Ti₄ZnInO₂ (space group P6̄m2), +2.4% (101̄0) biaxial strain | r²SCAN+D3(BJ)-ATM+SOC | cell volume per atom 13.8 Å³ per atom
Cu₂InAlSe₂S₂ (space group P1) | DFT (r2SCAN) | conduction-band effective mass 0.15 mₑ
BaAuInGe₂ (space group I4mm) | hybrid DFT (HSE06) | near-Fermi-level density of states (DOS, window half-width ≈ 0.2 eV) 0.301 states/eV per atom
Mg2Zn3SSe4 (space group R3m), +1.6% biaxial strain in the (10-10) plane, other dimensions held | PET-OMat-S (machine-learned potential) (remark: without LO-TO splitting) | top zone-centre optical mode 312 cm⁻¹
1T-titanium(IV) sulfide, applied [11̄00]–[112̄0] shear of +3.6% | HSE06+D3(BJ) (remark: doubtful) | calculated Eg (direct) 0.807 eV
TaZr₃C₄ (space group Pm3̄m), at the lattice parameters of TaTi₃C₄ | r²SCAN-L | near-Fermi-level density of states (DOS, window half-width ≈ 0.2 eV) 0.194 states/eV per atom
Cd₄Zn₃Te₇ (space group R3m) | Stillinger-Weber (force field) (remark: without LO-TO splitting) | top zone-centre optical mode 267 cm⁻¹
LiAlTe₂O₈ (space group C2/m) | DFT (PBEsol) | static dielectric constant 10.1
Ti₃Cu₄Ga₂ (space group P6̄2m) | MACE-MPA-0 (machine-learned potential) | K0 130 GPa
BaAgGe₃ (space group I4mm) | WC | near-Fermi-level density of states (DOS, window half-width ≈ 0.2 eV) 0.227 states/eV per atom
VZn₂Ga (space group P4/mmm) | DFT (PBEsol) | enthalpy of formation -0.16 eV per atom
Cs2MoBr5 (space group P4/mmm) | DFT (PBEsol) (remark: not the ground state) | K0 12 GPa